Within PET-OMAD-S (machine-learned potential), CuInSiTe3Se (P1) is found to have an energy of formation of -0.19 eV per atom.